Calculated properties

According to r²SCAN+rVV10, the reaction AsH3(g) + H* → AsH2* + H2(g) (exchange with a surface group; the two bonds swap partners) at a surface Si atom on Si(111):H (1.15 nm² supercell) has a zero-point correction to the activation barrier (from the adsorbed state) of -0.07 eV, a zero-point correction to the transition-state energy (relative to the separated reactants) of -0.05 eV, a zero-point correction to the adsorption energy before reaction of 0.02 eV and a zero-point correction to the reaction energy (from the separated reactants to the separated products) of -0.10 eV.
According to r²SCAN+rVV10, the etch step (*Ge)(*GeH)2GeH + HBr(g) → (*Ge)(*GeH)GeHBr + *GeH2 (HBr breaking the Ge-Ge chain bond) on H/Ge(110) at a coverage of one H on every top-layer Ge atom (1.36 nm² surface cell) has a zero-point correction to the activation barrier (from the adsorbed state) of -0.04 eV, a zero-point correction to the transition-state energy (relative to the separated reactants) of -0.02 eV, a zero-point correction to the adsorption energy before reaction of 0.02 eV and a zero-point correction to the reaction energy (from the separated reactants to the product) of 0.07 eV.
At the r²SCAN+rVV10 level, the etch step (*Ge)(*Si)SiF2 + HF(g) → (*Si)SiF3 + *GeH (HF breaking the Si-Ge back bond; once the site has reacted with 1 F2) on F-terminated Si<sub>0.5</sub>Ge<sub>0.5</sub>(100)-(2×1) surface with one F per dimer atom (starting bonds around one Si of the site, in Å: r(Si–F) = 1.59 and 1.59, r(Si–Si) = 2.34, r(Si–Ge) = 2.38, lateral cell area 1.22 nm²) (remark: one random arrangement of the alloy) shows a zero-point correction to the activation barrier (from the adsorbed state) of -0.11 eV, a zero-point correction to the transition-state energy (relative to the separated reactants) of -0.04 eV, a zero-point correction to the adsorption energy before reaction of 0.08 eV and a zero-point correction to the reaction energy (from the separated reactants to the product) of 0.03 eV.
At the r²SCAN+rVV10 level, the ligand transfer F* + Si(CH3)4 → CH3* + SiF(CH3)3, which hands CH3 to a top Si atom (originally bonded to 3 O and 1 F) on α-cristobalite SiO2(101) with 4.9 F per nm² (1.63 nm² cell) shows a zero-point correction to the activation barrier (from the adsorbed state) of -0.02 eV, a zero-point correction to the transition-state energy (relative to the separated reactants) of -0.02 eV, a zero-point correction to the adsorption energy before reaction of 0 eV and a zero-point correction to the reaction energy (from the separated reactants to the separated products) of 0.00 eV.
At the r²SCAN+rVV10 level, the etch step *In + *PH + HF(g) + H2O(g) → *In-F + *PH-H + H2O(g) (HF splitting its H-F bond over In and PH, with H2O as the proton's relay) on InP(100)-(2×2), ending in P dimers with one H each (1.39 nm² surface cell) shows a zero-point correction to the activation barrier (from the adsorbed state) of -0.11 eV, a zero-point correction to the transition-state energy (relative to the separated reactants) of 0.05 eV, a zero-point correction to the co-adsorption energy of both molecules before reaction of 0.15 eV and a zero-point correction to the reaction energy (from the separated reactants to the separated products) of 0.01 eV.